Calculated properties

gaseous Sn(Me-amd)2 (name: bis(N,N'-dimethylacetamidinato)tin) was studied in PBE0-D3(BJ)//ωB97X-D3(BJ) (remark: not checked against measurements; the ion is at best metastable), where its anion vertical detachment energy (after anion rearrangement) equals 1.63 eV. Within r2SCAN-D4//ωB97X-D3(BJ), gaseous BMe3(SMe2) (name: (dimethyl sulfide)trimethylboron) (remark: not checked against measurements; the ion is at best metastable) is found to have a vertical detachment energy of the anion (weakly bound fragments) of 2.80 eV. Within r2SCAN-D4//ωB97X-D3(BJ), gaseous CoCp(C2Me2) (name: (2-butyne)(cyclopentadienyl)cobalt) (remark: not checked against measurements) is found to have an E(neutral) − E(anion) at the anion's equilibrium geometry of 0.90 eV. Within r2SCAN-D4//ωB97X-D3(BJ), gaseous Hf(GeH3)(NMe2)3 (name: tris(dimethylamido)(germyl)hafnium) (remark: not checked against measurements; the ion is at best metastable) is found to have an E(neutral) − E(anion) at the anion's equilibrium geometry of 0.64 eV. Within CCSD(T)//ωB97X-D3(BJ), gaseous S(OEt)2 (name: diethoxosulfur) (remark: not checked against measurements; spin-contaminated) is found to have an E(neutral) − E(anion) at the anion's equilibrium geometry of 2.42 eV. gaseous FeI(CO)3 (name: tricarbonyliodoiron) was studied in CCSD(T)//ωB97X-D3(BJ) (remark: not checked against measurements; a ground state's spin is unsure; spin-contaminated; probably a little low, as the bonds to iodine come out too short), where its E(neutral) − E(anion) at the anion's equilibrium geometry equals 3.11 eV.